First-principles data

The Na interstitial (Na_i) in CdGa4Sb4S in R3m was studied in the study of a defect (r2SCAN+rVV10, against HSE06's band edges), where its defect formation energy for a midgap Fermi level, minimized over the allowed atomic chemical potentials equals 0.92 eV and its formation energy of the interstitial with the Fermi level at midgap, referenced to the pure element equals -0.33 eV.
Within r2SCAN meta-GGA, a Zr3ZnN(130) slab in Cmcm (remark: on (130), next to Zn and Zr) is found to have a DFT-r2SCAN energy of side-by-side H2 dissociation products of -1.79 eV.
Within HSE06+D3, LiCuGa2S4 in I-4 is found to have a volume of 19 Å³ per atom.
eta-Nb3Cr3C was studied in DFT (PBEsol), where its mass density equals 7.97 g/cm³, its formation energy with respect to competing phases equals 32 meV/atom and its Fermi-level density of states equals 0.30 per eV per atom.